Calculated properties

Si₂N₂O (Cmc2₁, no. 36), vacancy-Al pair (Vac(N)–Al(Si)), net charge 0 e; DFT-r2SCAN (remark: such values missed their lab check); initial-state N 1s binding-energy shift from the perfect crystal (one atom 3.7 Å from the defect's centre, the lower in value of 2 sorts there): 0.15 eV; initial-state N 1s binding-energy shift from the perfect crystal (one atom 3.7 Å from the defect's centre, the higher in value of 2 sorts there): 0.23 eV